Simulation summary

Q: What does r2SCAN+rVV10 give for Mo(PO4)N (space group P4/n, no. 85)?
A: The bulk modulus is 57 GPa.

Q: What does r2SCANh give for CsRb2Hf3Ge3TaO16 (space group Cm, no. 8)?
A: The volume is 21.0 Å³ per atom.

Q: What does DFT-r2SCAN give for BeGaAsTe (space group Pmn21)?
A: The electronic permittivity by r2SCAN is 8.85.

Q: What does r2SCAN+rVV10 give for a (0001)-oriented TlHg3Cd3SnSb3Se12 surface (space group R3, no. 146)?
A: The surface energy is 0.46 J/m².

Task: estimate the DFT-r2SCAN result for a (010)-oriented AlSbO4 surface (space group P2/c, no. 13).
Answer: surface energy 1.60 J/m²

Q: What does the Boltzmann equation for a metal (on r2SCAN's electron-phonon coupling, with PBEsol's spin-orbit correction) give for ordered TaW0.5Mo1.5 (space group P4mm, no. 99) (spin-orbit: if heavy)?
A: The phonon-limited resistivity at 300 K in r2SCAN, with any correction for spin-orbit coupling is 4.63 μΩ cm, the phonon-limited resistivity at 300 K along the best direction in r2SCAN, with any correction for spin-orbit coupling is 4.10 μΩ cm, the ratio of the highest to the lowest resistivity by direction in r2SCAN, with any correction for spin-orbit coupling is 1.52, the mean free path of electrons at 300 K is 23.9 nm, the Drude lifetime of the electrons at 300 K in r2SCAN, with any correction for spin-orbit coupling is 25.9 fs and the resistivity at 300 K of a square wire 8 nm wide in r2SCAN, with any correction for spin-orbit coupling is 17.0 μΩ cm.

Task: estimate the DFT-r2SCAN result for Mo2TcC (space group R-3m, no. 166).
Answer: magnetic moment 0.00 μB per atom

Q: What does DFT-HSE06 give for arsenopyrite (FeAsS)?
A: The calculated band gap is 1.31 eV.
Experimentally, it has a band gap of 0.78 eV.